Simulation summary

crystal & case & theory & remark & result \\
\hline
free-standing (011) slab of monoclinic (P21/c) ZrO$_2$ with 8 cation layers & after adsorption of 1 NH$_3$ per 38 Å² on each of the two surfaces & r2SCAN+rVV10 & not checked against measurements & mean nearest-neighbor cation–anion distance in cation layer 1 from the surface (two-face average) 2.104 Å; mean nearest-neighbor cation–anion distance in cation layer 2 from the surface (two-face average) 2.142 Å; mean nearest-neighbor cation–anion distance in cation layer 3 from the surface (two-face average) 2.140 Å; mean nearest-neighbor cation–anion distance in cation layer 4 from the surface (two-face average) 2.140 Å \\
a free-standing (111) film of 4 cation layers cut from polar orthorhombic (Pca21) HfO2 & polar axis c, bare & r2SCAN+rVV10 & not checked against measurements & mean cation–anion bond length in cation layer 1 (numbered from the positively polarized face) 2.104 Å; mean cation–anion bond length in cation layer 2 (numbered from the positively polarized face) 2.121 Å; mean cation–anion bond length in cation layer 3 (numbered from the positively polarized face) 2.125 Å; mean cation–anion bond length in cation layer 4 (numbered from the positively polarized face) 2.106 Å \\
free-standing ($\bar{1}$11) slab of monoclinic (P21/c) Hf$_{0.5}$Zr$_{0.5}$O$_2$ with 5 cation layers & alternating Hf/Zr planes, (1×2) surface cell, no adsorbates & r2SCAN+rVV10 & not checked against measurements & mean nearest-neighbor cation–anion distance in cation layer 1 from the surface (two-face average) 2.115 Å; mean nearest-neighbor cation–anion distance in cation layer 2 from the surface (two-face average) 2.135 Å; mean nearest-neighbor cation–anion distance in cation layer 3 from the surface (two-face average) 2.133 Å \\
a free-standing (0001) film of 7 cation layers cut from wurtzite (P63mc) GaN & bare & r2SCAN+rVV10 & not checked against measurements & mean cation–anion bond length in cation layer 1 (numbered from the positively polarized face) 1.939 Å; mean cation–anion bond length in cation layer 2 (numbered from the positively polarized face) 1.948 Å; mean cation–anion bond length in cation layer 3 (numbered from the positively polarized face) 1.943 Å; mean cation–anion bond length in cation layer 4 (numbered from the positively polarized face) 1.943 Å; mean cation–anion bond length in cation layer 5 (numbered from the positively polarized face) 1.942 Å; mean cation–anion bond length in cation layer 6 (numbered from the positively polarized face) 1.933 Å \\
anatase TiO$_2$ (001) (bulk I41/amd, free-standing slab, 6 cation layers) & cell: 2×2, cell area: 57 Å², HF uptake: 3 per face per cell & r2SCAN+rVV10 & not checked against measurements & mean nearest-neighbor cation–anion distance in cation layer 1 from the surface (two-face average) 1.907 Å; mean nearest-neighbor cation–anion distance in cation layer 2 from the surface (two-face average) 1.944 Å; mean nearest-neighbor cation–anion distance in cation layer 3 from the surface (two-face average) 1.945 Å \\
a free-standing (001) film of 6 cation layers cut from θ (C2/m) Al2O3 & indexed on a 11.8 × 2.9 × 5.6 Å cell, 2×1 cell, with 1 × (O replaced by 2 Cl) on each face per 34 Å² cell & r2SCAN+rVV10 & not checked against measurements & mean nearest-neighbor cation–anion distance in cation layer 1 from the surface (two-face average) 1.894 Å; mean nearest-neighbor cation–anion distance in cation layer 2 from the surface (two-face average) 1.846 Å; mean nearest-neighbor cation–anion distance in cation layer 3 from the surface (two-face average) 1.850 Å \\